Computed values

DD-PBE0 on HSE06 geometries predicts that Cd on Hf's site in monoclinic HfO2 (space group P21/c) (charge -1, spin 1/2, about C1 symmetry, nucleus: Hf with 7 O at 1.98 to 2.31 Å, 4.69 Å from the atom with the most spin) (remark: this charge is never the stable one) has an atomic spin population (Voronoi partitioning) of 0.002 electrons.